r2SCAN, with independent particles gives C40 niobium disilicide (gap: HSE06) a film thickness required to reach an optical density of 3 at 193 nm of 29 nm, a real part of the film's complex refractive index at 193 nm of 2.15 and a film extinction coefficient at 193 nm of 3.52.
r2SCAN+rVV10 with the gap of HSE06, with independent particles predicts that Ag3PS4 (Pmn21) (gap: HSE06) has a film thickness required to reach an optical density of 3 at 193 nm of 77 nm, a real part of the film's complex refractive index at 193 nm of 2.29 and a film extinction coefficient at 193 nm of 1.35.
r2SCAN+D4, with independent particles gives NbGaSi (Cmcm, No. 63) (gap: HSE06) a film thickness required to reach an optical density of 3 at 193 nm of 32 nm, a real part of the film's complex refractive index at 193 nm of 1.98 and a film extinction coefficient at 193 nm of 3.24.
r2SCAN with the gap of HSE06, with independent particles gives Ca3Mg2Al4Si4P2 (C2/m) (gap: HSE06) a film thickness required to reach an optical density of 3 at 193 nm of 45 nm, a real part of the film's complex refractive index at 193 nm of 1.00 and a film extinction coefficient at 193 nm of 2.48.
r2SCAN+rVV10 with the gap of HSE06, with independent particles gives Na3Se4 (P1, No. 1) (gap: HSE06) a film thickness required to reach an optical density of 3 at 193 nm of 94 nm, a real part of the film's complex refractive index at 193 nm of 2.19 and a film extinction coefficient at 193 nm of 1.12.
r2SCAN, with independent particles gives W3MoAl4B4 (Pmm2, No. 25) (gap: HSE06) a film thickness required to reach an optical density of 3 at 193 nm of 37 nm, a real part of the film's complex refractive index at 193 nm of 2.10 and a film extinction coefficient at 193 nm of 2.83.
PBEsol, with independent particles predicts that Hg3In6P5S4 (I-4m2, No. 119) (gap: HSE06) has a film thickness required to reach an optical density of 3 at 193 nm of 53 nm, a real part of the film's complex refractive index at 193 nm of 1.46 and a film extinction coefficient at 193 nm of 2.04.
r2SCAN, with independent particles predicts that Mo3O3N (P6_3/m, No. 176) (gap: HSE06) has a film thickness required to reach an optical density of 3 at 193 nm of 79 nm, a real part of the film's complex refractive index at 193 nm of 2.33 and a film extinction coefficient at 193 nm of 1.31.
PBEsol, with independent particles predicts that PaAu2Sn (Fm-3m, No. 225) (gap: HSE06) has a film thickness required to reach an optical density of 3 at 193 nm of 48 nm, a real part of the film's complex refractive index at 193 nm of 1.56 and a film extinction coefficient at 193 nm of 2.24.
r2SCAN+rVV10 with the gap of HSE06, with independent particles predicts that ordered Sb2Te0.5Se2.5 (P2_1, No. 4) (gap: HSE06) has a film thickness required to reach an optical density of 3 at 193 nm of 54 nm, a real part of the film's complex refractive index at 193 nm of 1.18 and a film extinction coefficient at 193 nm of 2.07.
r2SCAN with the gap of HSE06, with independent particles gives SrAg2SiSe4 (I222, No. 23) (gap: HSE06) a film thickness required to reach an optical density of 3 at 193 nm of 59 nm, a real part of the film's complex refractive index at 193 nm of 2.28 and a film extinction coefficient at 193 nm of 1.76.
r2SCAN, with independent particles gives LaAsO (Cmcm, No. 63) (gap: HSE06) a film thickness required to reach an optical density of 3 at 193 nm of 56 nm, a real part of the film's complex refractive index at 193 nm of 2.09 and a film extinction coefficient at 193 nm of 1.88.
PBEsol, with independent particles predicts that Hg2Ta3Se6 (P3m1, No. 156) (gap: HSE06) has a film thickness required to reach an optical density of 3 at 193 nm of 49 nm, a real part of the film's complex refractive index at 193 nm of 1.80 and a film extinction coefficient at 193 nm of 2.19.
r2SCAN+rVV10, with independent particles gives Hg3TaW2S6 (Amm2) (gap: HSE06) a film thickness required to reach an optical density of 3 at 193 nm of 54 nm, a real part of the film's complex refractive index at 193 nm of 2.04 and a film extinction coefficient at 193 nm of 1.94.
PBEsol, with independent particles gives Hf2TiPt2AuZn3 (Cmcm, No. 63) (gap: HSE06) a film thickness required to reach an optical density of 3 at 193 nm of 45 nm, a real part of the film's complex refractive index at 193 nm of 1.79 and a film extinction coefficient at 193 nm of 2.37.
r2SCAN with the gap of HSE06, with independent particles gives Rh3Ir5Sb8Se6S2 (R3, No. 146) (gap: HSE06) a film thickness required to reach an optical density of 3 at 193 nm of 45 nm, a real part of the film's complex refractive index at 193 nm of 1.65 and a film extinction coefficient at 193 nm of 2.39.
PBEsol, with independent particles gives Pt6InSn (P4/mmm, No. 123) (gap: HSE06) a film thickness required to reach an optical density of 3 at 193 nm of 56 nm, a real part of the film's complex refractive index at 193 nm of 2.00 and a film extinction coefficient at 193 nm of 1.90.
PBEsol, with independent particles gives CaIr4B4 (P4_2/n, No. 86) (gap: HSE06) a film thickness required to reach an optical density of 3 at 193 nm of 57 nm, a real part of the film's complex refractive index at 193 nm of 1.86 and a film extinction coefficient at 193 nm of 1.87.